Simulation summary

formula, symmetry, case, functional, remark, theoretical band gap [eV]
ScHfRhZn, P4mm, -, DFT-LDA, -, 0.00
CaY4Rh5, "P4/mmm, #123", -, r²SCAN, -, 0.00
TiIrCoGe, "I-4m2, #119", -, GGA-PBEsol, -, 0.00
Hg3Zn3Se4Te2, "Cm, #8", -, r2SCANh, -, 0.77
Na2SeS, "P63mc, #186", -, RS-DDH, -, 2.16
BeZnSe2, Pmc21, "(010) surface, 6.6 Å film", r²SCAN, -, 3.08
Y4ScS4(100) surface, "I4/m, #87", 8.4 Å thick film, HISS, -, 0.00
In4GaAsSb4(11-20) surface, "R3m, #160", 4.5 Å thick film, HSEsol, -, 1.66
Hf3TaFe4, P4/mmm, "(110) surface, 4.3 Å film", GGA-PBEsol, -, 0.00
H6SeSBr2, R3m, -, vdW-DF3-opt1, doubtful: it relaxed to a cell whose proportions differ from the given one's by over 8%, 4.16
CaPd4In2, "I4/mcm, #140", -, HISS, -, 0.00
HfMoSb4, "Cm, #8", -, GGA-PBEsol, -, 0.00